First-principles data

With Boltzmann equation in r2SCAN, we obtain for FeAsTe (P21/c) a proportion of κ$_{L}$ due to wave-like phonon tunnelling at 300 K (Boltzmann equation, r2SCAN) of 1.00 %, a lattice thermal conductivity anisotropy ratio κ$_{max}$/κ$_{min}$ at 300 K (BTE, r2SCAN) of 1.29, a smallest principal value of the lattice thermal conductivity tensor at 300 K from the Boltzmann transport equation with r²SCAN of 15.14 W/mK, a r2SCAN Boltzmann-equation mean phonon linewidth relative to frequency at 300 K of 0.30 % and an orientationally averaged κ$_{lat}$ at 300 K from r2SCAN of 17.64 W/mK.

Calculations on MgIn$_{2}$O$_{4}$ (magnesium indium oxide) (Imma, No. 74) with r2SCAN yield a shear elastic modulus of 59 GPa and a tensile modulus of 156 GPa.

Calculations on Y$_{2}$CuSn$_{6}$ (Cmmm, No. 65) with r2SCAN yield a formation energy of -0.4 eV per atom.

Calculations on wurtzite-derived Mg2SbN3 (Cmc21) with Boltzmann equation in r2SCAN+rVV10 yield a proportion of κ$_{L}$ due to wave-like phonon tunnelling at 300 K (Boltzmann equation, r2SCAN) of 0.36 %, a lattice thermal conductivity anisotropy ratio κ$_{max}$/κ$_{min}$ at 300 K (BTE, r2SCAN) of 1.27, a smallest principal value of the lattice thermal conductivity tensor at 300 K from the Boltzmann transport equation with r²SCAN of 38.51 W/mK, a r2SCAN Boltzmann-equation mean phonon linewidth relative to frequency at 300 K of 0.48 % and an orientation-averaged phonon thermal conductivity at 300 K from r²SCAN Boltzmann transport calculations of 42.25 W/mK.

With phonons alone in r2SCAN, at 300 K, we obtain for Pt3ZnB (R-3m) an electron λ$_{mfp}$ (300 K, r2SCAN) of 7.9 nm.

Calculations on Hf$_{2}$TiN (Immm, No. 71) with r2SCAN yield a bulk modulus B of 166 GPa.

With HSE06, we obtain for Na$_{2}$BaGeO$_{4}$ (I$\bar{4}$2m, No. 121) (temperature: 300) a lattice thermal conductivity along the most conductive direction at 300 K from the Boltzmann transport equation with HSE06 of 2.27 W/mK, an average isotopically pure lattice thermal conductivity at 300 K (BTE, HSE06) of 2.04 W/mK, a fraction of the scattering of heat-carrying phonons arising from four-phonon (4ph) processes in an HSE06 Boltzmann transport calculation at 300 K of 15.9 %, a Λ$_{50}$ at 300 K (phonon BTE, HSE06) of 5.1 nm, a lattice thermal conductivity κ$_{a}$ at 300 K (Boltzmann transport, HSE06 hybrid functional) of 2.27 W/mK and a HSE06 phonon thermal conductivity in the b direction at 300 K from Boltzmann transport theory of 2.27 W/mK.

With r2SCAN, we obtain for La$_{2}$Au$_{3}$Al$_{4}$Ge (P4mm, No. 99) a net magnetization of 0.0 μB per atom.